compound & space group & system & functional & remark & result \\
\hline
reaction MoH$_3$⁺(g, rearranged) → MoH$_2$(g) + H⁺(g) & - & - & ωB97M-V//ωB97X-D3(BJ) & not checked against measurements & dissociation energy D_0 8.41 eV \\
alpha-aluminum oxide & - & substitutional palladium impurity at the aluminum site (PdAl), charge state +1, free-carrier scattering neglected, defect concentration 1 × 10²⁰ cm⁻³, directionally averaged & HSE06 (partly with r²SCAN force constants) + T-matrix and Boltzmann transport & the same calculation in r2SCAN missed its lab check on dopants that give free carriers; the defect's scattering is probably a little low & κ$_L$ (300 K, boundary MFP 20 nm) 11.1 W/(m·K); κ$_L$ (300 K, boundary MFP 100 nm) 17.3 W/(m·K); κ$_L$ (300 K, boundary MFP 1000 nm) 25.0 W/(m·K) \\
Al(CH$_3$)F$_2$* decomposition to AlF$_2$* + CH$_3$* on an Al-terminated γ-TiAl(110) slab & - & - & harmonic transition-state theory on RPBE//rev-vdW-DF2 & only an estimate, as no saddle converged & log10 of the forward rate constant in s⁻¹ at 200 °C 4.1; log10 of the forward rate constant in s⁻¹ at 300 °C 5.6; log10 of the forward rate constant in s⁻¹ at 400 °C 6.7; log₁₀(k_−1/s⁻¹), reverse step, per site with θ = 1 for each reacting adsorbate, T = 300 °C 9.1; common logarithm of the reaction probability per molecule striking the surface from the gas at 300 °C -0.9 \\
amorphous multicomponent oxide with In, Ga and Zn cations in a mole ratio of 4:1:1 & - & Zn atom (bonded to 4 O; to 5 O without the defect; 1.90 Å from the defect) at an O vacancy (charge 0; the missing O was bonded to 3 In and 1 Zn; nearest metals Zn at 1.9 Å, In at 2.0 Å, In at 2.1 Å, In at 2.3 Å and In at 3.7 Å) & r²SCAN & such values missed their lab check; a learned potential made the glass; it may ionize in a larger cell; the sign means little, as η is near 1 & C_Q(⁶⁷Zn) 23.9 MHz; quadrupole asymmetry parameter η 0.92 \\
gaseous Zr(GeH3)Cl3 & - & - & PBE0-D3(BJ) & - & Zr-L bond length (L bound through Ge) 2.737 Å; Zr-L bond length (L bound through Cl) 2.313 Å; intrinsic atomic orbital charge on the central Zr 1.18 e; central-atom Zr charge from Bader charge analysis 2.15 e \\
trigonal Ni$_2$Al$_3$ & No. 164 & Ni–vacancy pair on the Al sublattice & r²SCAN + transition-state theory with r²SCAN vibrations & this method missed its lab check on diffusion in compounds; its lowest form is Ni vacancy plus 2 × Ni on Al's site; a lower path may exist & log₁₀(D$_d$ / cm² s⁻¹) of the defect itself at 300 °C, perpendicular to the c axis -14.6 \\
freestanding HfO$_2$ membrane with (112) faces and 8 cation layers, derived from the tetragonal P42/nmc polymorph & - & planes indexed using lattice constants 3.6, 3.6, 5.2 Å, after adsorption of 3 HCl on each face of the 36 Å² cell & LDA on r²SCAN+rVV10 geometries & not checked against measurements; it may have no barrier to the lower form; sensitive to the arrangement of H; only metastable & absolute difference in E$_{vac}$ between the top and bottom surfaces 0.00 eV \\
gaseous Ta(SiH3)F4⁺ & - & doublet, rearranged, cation of: tetrafluoro(silyl)tantalum & ωB97X-D3(BJ) & - & zero-point vibrational energy 0.949 eV \\
bare molybdenum(110) & - & MoO2Cl2 adsorbed on a full inhibitor layer of CF3COOH (bound by CF3COOH → C2OF3* + O* + ½ H2; 3.9 per nm²), less one molecule per cell,, in-plane cell area 1.54 nm², pressure of the gas 10 Pa & transition-state theory on rev-vdW-DF2//r²SCAN+rVV10 & not checked against measurements; with estimated vibrations & log10(equilibrium coverage) of the molecularly adsorbed species at 400 °C, as a fraction of sites and with reactions neglected -0.9 \\
step in which adsorbed IrF₆ and adsorbed AlCl₃ react to give adsorbed IrF₅ and adsorbed AlCl₃F on Al/Ir-terminated IrAl(110) & - & - & RPBE//rev-vdW-DF2 & this method puts whole depositions too far uphill; the surface itself rearranges & reaction energy at infinite separation of the adsorbed species -2.53 eV \\
missing oxygen atom in amorphous In-Ga-Zn oxide with In, Ga and Zn in the atomic ratio 1:3:2 & - & N = 168 atoms, sample 5, E$_F$ − E$_{CBM}$ = 0, with respect to ½O$_2$ & DD-PBE0 & a learned potential made the glass; not checked against measurements & formation energy of the most stable site plus percolation barrier for migration, charge +2 5.51 eV \\
copper (110) surface, bare before adsorption, with 11.2 × 10¹⁴ I atoms/cm² adsorbed & - & 0.72 nm² surface cell & r²SCAN+rVV10 & a rebuilt layer, which a real surface needn't reach & n$_{bb}$,broken per simulation cell 18 \\
gas-phase dissociation GaMe(nPr) → Ga(nPr) + CH3 & - & - & r²SCAN-D4//ωB97X-D3(BJ) & not checked against measurements & bond cleavage energy at 0 K 1.49 eV \\
wurtzite AlN alloyed with Zn and Ti at 16.7% and 16.7% of the cation sites, respectively & - & relaxed lattice parameters and positions (zero stress), one Al$_{32}$Zn$_8$Ti$_8$N$_{48}$ SQS, no configurational averaging & GGA-PBEsol & the same calculation in HSE06 missed its lab check & calculated bandgap energy (counting any defect levels) 1.4 eV \\
InGaZnO4 & P2/m & Ti on Ga's site, Ga and Zn ordered in rows, charge +1, atom: O with 1 Ti at 1.81 Å and 2 Zn at 2.00 Å, 1.8 Å from the defect & PBEsol ΔSCF on r²SCAN geometries & such values missed their lab check & oxygen 1s core-electron binding energy minus its value at the same site in the defect-free lattice 0.39 eV; O 1s core-level binding energy shift relative to the average over O sites in the perfect crystal 0.48 eV \\
gas-phase dissociation ZrCp2Me → ZrCpMe + Cp & - & - & B2GP-PLYP-D3(BJ)//ωB97X-D3(BJ) & not checked against measurements & bond cleavage energy at 0 K 4.88 eV \\
SiCl$_3$I(ads) → SiCl$_2$I(ads) + Cl(ads) on HfSi(210) (Si termination, b < c < a setting) & - & - & r²SCAN+rVV10//rev-vdW-DF2 & the same calculation in rev-vdW-DF2 missed its lab check; it probably has a faster way to split; no saddle was found on the path & maximum energy along the proposed reaction path, relative to the gas-phase reactant -2.08 eV \\
indium phosphide & - & titanium at an interstitial site (Ti$_{i}$) & HSE06 & - & nearest-neighbour distance d$_{NN}$ of Ti (neighbour: P), charge +4 2.41 Å; nearest-neighbour distance d$_{NN}$ of Ti (neighbour: P), charge +2 2.47 Å; nearest-neighbour distance d$_{NN}$ of Ti (neighbour: In), charge +1 2.76 Å \\
the reaction Al(CH3CH(CH2)CH3)I* → Al(CH3CH(CH2)CH3)* + I* on Al-terminated Al3Ta(110) & - & - & RPBE//rev-vdW-DF2 & this method puts whole depositions too far uphill & reaction energy at infinite separation of the adsorbed species 0.21 eV \\
aqueous conversion of [TeO2(OH)2]²⁻ (seesaw, singlet) to [TeO3]²⁻ (trigonal pyramidal, singlet) & - & water gained or lost referenced to the liquid & ωB97M-V/SMD//B3LYP-D4 with no outer waters & not checked against measurements & standard Gibbs energy change at 25 °C -11.5 kJ mol⁻¹ \\
an isolated pair of neutral Sb and Ba atoms & - & lowest electronic state found, spin-unrestricted & scalar-relativistic r²SCAN & - & number of unpaired electrons (n$_α$ − n$_β$) at r = 2.6 Å 1 \\
amorphous multicomponent oxide with In, Ga and Zn cations in a mole ratio of 1:1:2 & - & O atom (bonded to 2 In, 1 Ga and 1 Zn; 3.40 Å from the defect) at interstitial H (charge -1; as a hydroxyl; nearest metals Zn at 2.5 Å, In at 2.6 Å, Zn at 2.6 Å, Zn at 2.9 Å and Zn at 3.0 Å) & r²SCAN & not checked against measurements; a learned potential made the glass; it may ionize in a larger cell; metals trap two of the electrons, and in HSE06 such forms are almost never as stable as charge +1; includes a lasting rearrangement of the glass; without the cell's charged background, about 0.2 eV higher per unit of positive charge; with the core hole its sign may differ & initial-state O 1s core-level binding energy shift relative to the O average in the defect-free film -0.45 eV; initial-state chemical shift of the O 1s XPS binding energy from the same atom's defect-free value 0.15 eV \\
the reaction SiClCH3* → CH3* + SiCl* on Si-terminated C49-TiSi2(021) (axes a < c < b) & - & - & rev-vdW-DF2 & - & breaking C-Si bond distance at the TS 2.20 Å; absolute value of the transition-state imaginary frequency, frozen slab 246 cm⁻¹; net atomic Bader charges summed over the adsorbate in the transition state -0.48 e; ZPE correction to the forward barrier -0.04 eV \\
an isolated pair of neutral K and Pt atoms & - & lowest electronic state found, relative to the separate atoms & scalar-relativistic PBE0 & not checked against measurements & interaction energy ΔE$_{int}$ at 0.3 Å 8502.1 eV; interaction energy ΔE$_{int}$ at 0.35 Å 5708.9 eV; interaction energy ΔE$_{int}$ at 0.4 Å 3941.8 eV; interaction energy ΔE$_{int}$ at 0.45 Å 2781.5 eV; interaction energy ΔE$_{int}$ at 0.5 Å 2011.5 eV; interaction energy ΔE$_{int}$ at 0.6 Å 1123.8 eV \\
dried amorphous SiO2, with strained, exposed Si and 1.4 free OH per nm² & - & SiCl4 adsorbed, 1.45 nm² cell, gas at 10 Pa & transition-state theory on HSE06-D3(BJ)//r²SCAN+rVV10 & not checked against measurements; one patch of a glass that a learned potential made; the slab has a lower form & log10(equilibrium coverage) of the molecularly adsorbed species at 250 °C, as a fraction of sites and with reactions neglected -5.9 \\
α-silicon nitride & - & substitutional tantalum impurity at the silicon site (TaSi), Wyckoff 6c, CN = 4 (N), d$_{avg}$ = 1.74 Å & r²SCAN & the spin is unsure & μ_Ta in the PAW sphere at defect charge state q = -1 1.17 μB; μ_Ta in the PAW sphere at defect charge state q = -4 0.49 μB \\
orthorhombic CaNiIn$_4$ & No. 63 & r²SCAN meta-GGA geometry, axes labelled b, c, a from longest to shortest & LAK + Boltzmann transport with a constant mean free path & the same calculation in r2SCAN missed its lab check & ordinary low-field Hall coefficient R$_H$ for B ∥ a at 295 K (negative for electrons) 1.16 ×10⁻¹⁰ m³/C; weak-field ordinary Hall coefficient at 295 K with the magnetic field along the b axis 0.486 ×10⁻¹⁰ m³/C; ordinary Hall coefficient R$_0$ in the low-field limit (T = 295 K, H ∥ c, negative for electrons) 4.22 ×10⁻¹⁰ m³/C; ordinary Hall effect (OHE) coefficient averaged over orientations at 295 K (weak field, negative for electrons) 1.95 ×10⁻¹⁰ m³/C \\
bixbyite In2O3 & Ia-3 & interstitial O, net spin 1 μB at charge -1 and 0 μB at charge -2 & HISS + one-dimensional multiphonon theory with HSE06 coupling & one charge is never the lowest (negative U); such values missed their lab check badly, and real capture can be far faster & direct multiphonon electron capture cross-section at 300 K, charge state -1 4.3e-18 cm² \\
the reaction 2/3 Ru3(CO)12(g) + 3/2 Si2H6(g) → Ru2Si3(s) + 8 CO(g) + 9/2 H2(g) & - & - & RPBE//rev-vdW-DF2 & this method missed its lab check, putting depositions too far uphill & electronic contribution to the reaction energy 2.33 eV; free energy of reaction, ΔG$_r$, at 200 °C and a partial pressure of 1 bar for each gas -4.73 eV; free energy of reaction, ΔG$_r$, at 300 °C and a partial pressure of 1 bar for each gas -6.06 eV; free energy of reaction, ΔG$_r$, at 400 °C and a partial pressure of 1 bar for each gas -7.39 eV \\
the product complex of the gas-phase protolysis WOF4 + HCl → WOClF3 + HF & - & singlet & ωB97X-D3(BJ) & - & H-F bond distance (bond that forms during the reaction) 0.94 Å; H–F Mayer BO (bond made in the reaction) 0.92 \\
Re_B defect in a freestanding h-BN monolayer & - & - & dielectric-dependent range-separated hybrid r²SCAN & such values missed their lab check & (+1/0) charge transition level above the VBM 3.03 eV; vacuum-referenced (+1/0) charge transition level -4.81 eV; (0/-1) charge transition level above the VBM 6.40 eV; vacuum-referenced (0/-1) charge transition level -1.45 eV \\
clean Ge(111)-(2×2) adatom reconstruction & - & reaction SiH4(g) → SiH3* + H* (dissociative adsorption; SiH3 goes to the Ge rest atom and H to the Ge adatom) at an adatom and the nearest rest atom (bare Ge and bare Ge), 1.66 nm² surface cell & r²SCAN+rVV10 & - & ΔE$_{ZPE}$ of the intrinsic activation barrier (adsorbed state → TS) -0.05 eV; ZPE correction to the transition state energy, referenced to the separated reactants -0.03 eV; zero-point vibrational energy (ZPVE) correction to the adsorption energy of the reactant before it reacts 0.02 eV; ΔZPE of reaction (separated reactants → product) 0.02 eV \\